Simulation summary

At the rVV10 level, orthorhombic BiCa2NbO6 in Pmm2, orthorhombic shows a cell volume per atom of 17 Å^3/atom.